First-principles data

PBEsol run on (Ca, Zr) co-doped layered hexagonal AlN with 16.7% Ca and 16.7% Zr on the cation sites, layers held flat, pinned to the wurtzite polymorph's (0001) surface mesh, biaxial in-plane strain of 0%, cation disorder from a single Al₃₂Ca₈Zr₈N₄₈ SQS (remark: not checked against measurements) finished: film energy relative to the wurtzite-type film = 264.2 meV per formula unit
r²SCAN+rVV10 run on (Zn, Hf) co-doped layered hexagonal AlN with 16.7% Zn and 16.7% Hf on the cation sites, layers held flat, pinned to the wurtzite polymorph's (0001) surface mesh, biaxial in-plane strain of +1%, cation disorder from a single Al₃₂Zn₈Hf₈N₄₈ SQS (remark: not checked against measurements) finished: film energy relative to the wurtzite-type film = 254.9 meV per formula unit